{"compound": "Fr2Se2S", "space_group": "Cmc2_1", "method": "r²SCAN", "remark": "doubtful: the cell and its end members may not have kept one structure", "formation energy referenced to the Cmc21 phases of Fr2Se3 and Fr2S3 [meV per atom]": 26.86}